Calculated properties

crystal & symmetry & method & remark & result \\
\hline
ZnO$_2$H$_2$ (010)/MoSe$_2$ (0001) junction & - & r2SCAN+rVV10 & - & work of interfacial separation 0.329 J m-2; shortest nearest-neighbor distance across the interface 2.75 Å; interface dipole 0.455 eV \\
CoAl (110) on top of LaAlO$_3$ (11$\bar{2}$0) & - & r2SCAN+rVV10 & - & interfacial distance 2.27 Å \\
Lu/Ga$_2$AsP (110) interface & - & r²SCAN & - & interfacial energy γ -4.02 J m-2 \\
La$_3$GaO$_6$ & Cmc2$_1$, no. 36 & r²SCAN & - & ρ$_{calc}$ 6.12 g/cc; decomposition energy ΔE$_d$ (compound minus competing phases) -6 meV per atom; crystal binding energy relative to isolated atoms 6.51 eV per atom \\
SnO$_2$ (100)/NdN (100) junction & - & r2SCAN+rVV10 & - & work of interfacial separation 0.969 J m-2; shortest nearest-neighbor distance across the interface 2.37 Å; interface dipole 2.40 eV \\
HfB$_{12}$ (100)/RuAl (100) junction, lattice match 4 & - & r2SCAN+rVV10 & - & work of interfacial separation 5.76 J m-2; shortest nearest-neighbor distance across the interface 2.00 Å; CPD -0.457 eV \\
HoHg (110)/GaF$_3$ (01$\bar{1}$2) & - & r2SCAN+rVV10 with HSE06 band edges & this method failed a lab check: a barrier's change between two metals on one substrate; 4f levels left out & Schottky barrier to the conduction band 1.82 eV; Schottky barrier to the valence band 5.94 eV \\
ZrSi$_2$ (010)/Bi$_2$Te$_3$ (0001) junction & - & r2SCAN+rVV10 & this method failed a lab check: work of separation & work of interfacial separation 1.10 J m-2 \\